Calculated properties

1. alpha-quartz SiO₂, vacancy–vacancy defect pair (VO–VO), net spin 0 μB at charge +2 and 1 μB at charge +1: r2SCAN (remark: one charge is never the lowest (negative U); an unsure charge correction; the carrier changes its orbital on the way; such barriers missed their lab check, and real ones can be far lower) classical h⁺ capture barrier (CCD curve crossing, q_initial = +1) 0.28 eV, Marcus barrier height for hole trapping at the defect with charge +1 0.15 eV